First-principles data

| crystal | functional | remark | result |
|---|---|---|---|
| Cl on O's site in amorphous In-Ga-Zn oxide (In:Ga:Zn = 1:3:2) | DFT (r2SCAN) | a learned potential made the glass; not checked against measurements; a lower hop is often missed; one hop doesn't show how mobile it is | site-to-site σ of the lowest single-hop barrier, Cl moving in charge state +1 0.65 eV |
| interstitial H in amorphous Al-Sn-Zn-O with an Al:Sn:Zn atomic ratio of 1:2:4 | hybrid DFT (HSE06) | a learned potential made the glass; not checked against measurements | site-to-site spread (SD) of the lowest single-hop O–O proton transfer barrier, q = +1 0.24 eV |
| chlorine substituting for oxygen in amorphous indium gallium oxide with In:Ga = 1:2 | DFT (r2SCAN) | a learned potential made the glass; not checked against measurements; a lower hop is often missed; one hop doesn't show how mobile it is | site-to-site σ of the lowest single-hop barrier, Cl moving in charge state +1 0.75 eV |